First-principles data

With DFT-r2SCAN, we obtain for neutral antisite gallium on the aluminum sublattice (Ga_Al) in luzonite-type Al0.25Ga0.75As (64-atom supercell, referenced to the pure elements) a formation energy of 0.33 eV.
With DFT-PBEsol, we obtain for the (100) face of tetragonal YNi2Si2 (yttrium nickel silicide) in I4/mmm (5.9-Å-thick slab) a mean distance to the nearest neighbour of 2.366 Å, a distance between the film's outermost nuclei of 4.155 Å and a shortest distance between two atoms of 2.188 Å.
Calculations on orthorhombic NaLi5CdCl8 (sodium lithium cadmium chloride) in Immm with SevenNet-0+D3(BJ) (machine-learned potential) yield a bulk modulus of 35 GPa.
Calculations on monoclinic Nb5Se2S2 in C2/m with DFT-PBEsol yield a volume of 17.5 Å³/atom.